| Compound | Case | Theory | Remark | Energy difference between interstitial O and the most stable state of O there [eV] |
|---|---|---|---|---|
| O hopping along the Ir/TiN coincidence interface (Ir(111) ∥ TiN(111), N-terminated) | 16:13 lattice match, 13.9° rotation, strains of 0.8% and 0.8% in TiN | PBEsol | the same calculation in r2SCAN missed its lab check; an idealized interface; metastable, as the host can rebuild around the defect; some host atoms leave their sites in the lowest form | 0.00 |